Computed values

| Formula | Symmetry | System | Functional | Electron affinity [eV] |
|---|---|---|---|---|
| Ba3In4O9 (02-27) | R32 | outermost layer Ba2In2O4 (out of Ba3In4O7), subsurface O, from the bulk band edges | HSE06 | 2.45 |
| SrZn2P2 (0001) | P-3m1 | outermost layer Zn, subsurface P, from the bulk band edges | HSE06 | 3.31 |
| BaTa2V2O11 (10-14) | R-3m | outermost layer a half layer of Ta2O6, subsurface V, from the bulk band edges | HSE06 | 4.94 |
| Cu2MgSiTe3S (11-1) | Cm | outermost layer a half layer of Mg, subsurface S, from the bulk band edges | HSE06 | 4.23 |
| ordered MoSe1.5S0.5 (0001) | P-6m2 | outermost layer Se, subsurface Mo, Se, Se, Mo, Se and S, from the bulk band edges | r2SCAN+rVV10 | 4.82 |
| ordered Mg0.25Zn0.75S (100) | P-43m | outermost layer a half layer of Zn, subsurface 2 S, from the bulk band edges | HSE06 | 2.93 |
| Cs2AgCl3 (012) | Pnma | outermost layer Cs, subsurface AgCl2, Cs and Cl, from the bulk band edges | r2SCAN+rVV10 | 1.95 |
| AuGa5Te8 (100) | C2 | outermost layer a half layer of Te, subsurface Ga, from the bulk band edges | HSE06 | 4.60 |